Simulation summary

According to HSEsol, SrMg4Zn (Pmma) has a near-Fermi-level density of states (DOS, window half-width ≈ 0.4 eV) of 0.429 states/eV per atom. According to HISS, the (11-20) surface of SrVZnF6 (P312) (8.1 Å film) has a calculated bandgap of 3.73 eV. According to r2SCAN, Mn_Si (10-fold site) in Ta₅Si₃ (pentatantalum trisilicide) (Fmmm) (1 out of 12) has a substitutional energy of 1.88 eV. At the PBEsol level, Vac_Ir[0] in Na₂LiIrCl₆ (R3) (vs. pure elements, 40 atoms/cell) shows a defect formation enthalpy ΔHf of 3.10 eV. According to HSE06, Vac_Mg[0] in ordered Mg₀.₂₅Cd₀.₇₅Se (P3m1) (32-atom simulation cell) has a calculated maximum gap around the Fermi energy of 1.024 eV, a calculated E_LUMO − E_HOMO of 0.550 eV, a total magnetic moment per cell of 2 Bohr magnetons and a largest single-site spin moment (m_max) of 0.393 Bohr magnetons. At the PBEsol level, Ta_Ca in CaF₂ (calcium fluoride) (Fm3̄m) (1 out of 8) shows a substitutional energy of 8.88 eV. At the r2SCAN level, Sr₂FeNbO₆ (strontium iron niobate) (P2₁/c) (remark: not the ground state) shows an atomic volume of 12.5 Å^3/atom. At the PBEsol level, TlLaIn₂Cl₆ (R3) shows a strong optical absorption onset E_onset at 10 μm⁻¹ of 3.447 eV, a reflectance at 589 nm of 14.08 %, a RI at 589 nm of 2.201, an extinction coefficient at 589 nm of 0.000, a RI at 193 nm of 1.650 and an extinction coefficient at 193 nm of 1.624. According to BEEF-vdW, RhTaO4 (P2/c) has a me* of 0.71 m₀. According to HSE06, CoAgCu (C2/m) has a near-Fermi-level density of states (DOS, window half-width ≈ 0.2 eV) of 0.260 states/eV per atom and a DOS spin polarization near EF of -19.08 %. According to r2SCAN, the (001) face of Pd₃Ag₂Sn (P2/m) (film 6.9 angstroms in thickness) has a surface energy of 0.99 J/m^2. According to r2SCAN, SrPtGa₃ (I4mm) has a near-Fermi-level density of states (DOS, window half-width ≈ 0.4 eV) of 0.397 states/eV per atom. At the PBEsol level, Ge₆TeS₅ (Cm) (remark: doubtful: the gap is so narrow that the bands may be inverted) shows a me* of 0.14 m₀. At the GAM level, a neutral Sc vacancy (14-fold site) in Sc3Pd4Ag (R-3m) (32-atom cell) shows a near-Fermi-level density of states (DOS, window half-width ≈ 0.4 eV) of 0.642 states/eV per atom. At the r2SCAN level, V₆AlSn (Pm3̄) shows a mass density of 6.526 g cm⁻³, an average nearest-neighbor distance ⟨dNN⟩ of 2.378 Å, an average distance from Sn to its 12 nearest neighbors of 2.755 Å and an average distance from Al to its 12 nearest neighbors of 2.681 Å. According to r2SCAN, SrPd₆Sb₄ (P6̄m2) has an a-axis length of 7.688 Å and a unit-cell parameter c of 4.279 Å. According to optPBE-vdW, a (010)-cut slab of SrTa₂O₆ (strontium metatantalate) (around 8 Å in thickness, indices relative to the ordered structure's axes, outermost Ta exchanged for Sb) has an EA of 4.29 eV. At the PBEsol level, the (100) face of Mg₄NiO₅ (C2/m) (film 8.6 angstroms in thickness) shows a surface energy of 3.12 J/m^2. According to HISS, a (100)-cut slab of YAuCuSi₂ (with a thickness of about 10 Å) has a near-Fermi-level density of states (DOS, window half-width ≈ 0.2 eV) of 0.261 states/eV per atom. Measurements on SiC (F-43m) find a band gap of 2.39 eV (cubic, 300 K). At the TPSSh level, 3C-silicon carbide (F4̄3m) shows a calculated maximum gap around the Fermi energy of 1.938 eV and a calculated E_LUMO − E_HOMO of 1.938 eV. According to r2SCAN, P_Al[0] (site 2 of 2) in In₃GaAl₂P₆ (Cm) (36-atom simulation cell) has a calculated maximum gap around the Fermi energy of 0.627 eV and a calculated E_LUMO − E_HOMO of 0.361 eV. According to SevenNet-0 (machine-learned potential), MoRh₄Pt₄ (I4/mmm) has a frequency of the lowest Γ-point optical mode (negative values denote imaginary frequencies) of 40.63 1/cm. At the rVV10 level, Te_S (site 2 of 4) in ordered Hf₀.₅Ti₀.₅SSe (P3m1) (1 out of 12) shows a near-Fermi-level density of states (DOS, window half-width ≈ 0.4 eV) of 0.313 states/eV per atom. At the r2SCAN level, In₈Al (I4/mmm) shows an E_f of 0.06 eV atom⁻¹. At the PBEsol level, Ti₄Zr₂Co₅Rh (I4/mmm) shows an E_f of -0.45 eV atom⁻¹. According to HISS, the (100) face of Ag₇Cu₂ (P1̄) (film 4.8 angstroms in thickness) (remark: doubtful: a label or description may not fit the structure that was computed) has a work function φ of 3.91 eV. At the SG4 level, Vac_Pd[0] in ScPdZn₄ (F4̄3m) (vs. pure elements, 24 atoms/cell) (remark: doubtful: it includes the strain energy of another functional's geometry) shows a defect formation enthalpy ΔHf of 2.31 eV. According to optPBE-vdW, Vac_Cu[0] (site 2 of 2) in Au₁₂Cu₃Zn (P4/mmm) (vs. pure elements, 32 atoms/cell) (remark: doubtful: it includes the strain energy of another functional's geometry) has a defect formation enthalpy ΔHf of 0.19 eV. According to PBEsol, PtAu4Ag4 (I4/mmm) has a K0 of 158 GPa. At the HSE06 level, the (101) face of Na₂PdH₄ (I4/mmm) (film 12.3 angstroms in thickness) shows an EA of 2.10 eV. At the PBEsol+DMFT level, FeCuBi2O6 (R3) (remark: not the ground state) shows a highest long-lived on-site d-electron moment in the paramagnetic (PM) phase of 4.008 Bohr magnetons and a maximum short-time (τ = 0) d-shell moment of 4.142 Bohr magnetons. At the HSE06 level, the (100) surface of Sc4GeS3 (I4/mmm) (10.5 Å film) shows a calculated bandgap of 0.00 eV.